First-principles data

Compound	Symmetry	System	Functional	Calculated smallest direct gap [eV]	observed
rocksalt magnesium monoxide	-	+2.4% (001) biaxial strain, out-of-plane dimension fixed	HSE06@PBE	5.999	unstrained MgO (magnesia, Fm-3m): band gap 7.8 eV
GeSi5	No. 156	+2% [0001] uniaxial strain, lateral dimensions fixed	GFN1-xTB (tight binding)	1.021	-
magnesium silicon diphosphide (MgSiP2)	No. 122	at the lattice parameters of MgSiAs2	DFT-LDA	1.605	unstrained MgSiP2 (chalcopyrite, I-42d): band gap 2.03 eV (298 K, pseudodirect, E perpendicular to c, photoconductivity)
In5Al2GaSe8	No. 5	-	PBE0	1.397	-